We ran rev-vdW-DF2 on TiCpNCl3 adsorbed on N/Ti-terminated TiN(100) and found that its intra-adsorbate Ti–N bond length is 1.78 Å.